Calculated properties

1. Co7 Hf4 Si6 (Im3̄m), substitutional Al impurity at the Co site (6-fold site), 1 out of 14: PBEsol density of states within about 0.4 eV of the Fermi level 0.583 states/eV per atom